First-principles data

Formula, Space group, Method, Result
rubidium plutonium fluoride Rb₄PuF₁₀, P4/m, r²SCAN, magnetic moment 0.13 μB/atom
Pd-Au-Zn compound Pd₅AuZn₄, P4/mmm, r²SCAN, mean Bader charge (Pd) -0.36 e; mean Bader charge (Au) -0.14 e; mean Bader charge (Zn) 0.49 e
ScHfSb, I4/mmm, r²SCAN, mean interband ε2 from 800 to 2500 nm 27
nickel chromium titanium sulfide NiCrTiS₄, Imma, r²SCAN, quadrupole coupling size (Cr) 4.05 MHz; highest NQR line (Cr) 2.23 MHz; field gradient Vzz (Ti) -1.00 ×10²¹ V/m²; field gradient's asymmetry (Ti) 0.84; quadrupole coupling size (Ti) 5.99 MHz; highest NQR line (Ti) 1.19 MHz